With r2SCAN, we obtain for Mn₃ZnGa in I4mm a ΔE_f of -0.12 eV per atom.
With r2SCAN, we obtain for LiBeH3 in C2/c a ΔE_f of -0.26 eV per atom.
Calculations on RbCr₂NTe₂ in Pmm2 with r²SCAN+rVV10 yield a ΔE_f of -0.66 eV per atom.
Calculations on Pb₂VTcO₆ in C2/m with r²SCAN+U yield a ΔE_f of -1.80 eV per atom.
With r²SCAN+D4, we obtain for Mo₃Te₄ in R-3 a ΔE_f of -0.30 eV per atom.
Calculations on Ca2FeO3Br in P4/nmm with r2SCAN yield a ΔE_f of -2.52 eV per atom.
With r²SCAN+U+rVV10, we obtain for Sr₃Mn₂O₅(OH)₂ in C2 a ΔE_f of -2.39 eV per atom.
With HSE06, we obtain for BaAgSF in P4/nmm a ΔE_f of -2.19 eV per atom.